First-principles data

When ordered YGaI₀.₅Cl₃.₅ (space group P1) is calculated with rVV10, the ρ is 3.067 g/cm³, the mean distance to the closest neighbouring atom is 2.719 Å, the cell parameter a is 7.361 Å, the cell length b is 7.414 Å, the c-axis lattice parameter is 8.129 Å and the mean interatomic distance between iodine and its 3 nearest neighbouring atoms is 3.088 Å. When Pd₅ZnBi intermetallic (space group P4/mmm) is calculated with r2SCAN, the ρ is 11.16 g/cm³, the mean distance to the closest neighbouring atom is 2.737 Å and the mean interatomic distance between zinc and its 12 nearest neighbouring atoms is 2.756 Å. We ran r2SCAN on ordered ZrSe₀.₂₅S₁.₇₅ (space group R3m) and found that its ρ is 3.823 g/cm³, its mean distance to the closest neighbouring atom is 2.580 Å, its cell parameter a is 7.456 Å, its c-axis lattice parameter is 18.09 Å, its mean interatomic distance between sulfur and its 3 nearest neighbouring atoms is 2.571 Å and its mean interatomic distance between selenium and its 3 nearest neighbouring atoms is 2.700 Å. When YbAgGe (ytterbium silver germanide) (space group P-62m) is calculated with r2SCAN, the ρ is 9.500 g/cm³, the mean distance to the closest neighbouring atom is 2.823 Å and the mean interatomic distance between silver and its 12 nearest neighbouring atoms is 3.068 Å. Experiment gives it a density of 9.801 g/cm³ (ZrNiAl type, 298 K, from lattice constants).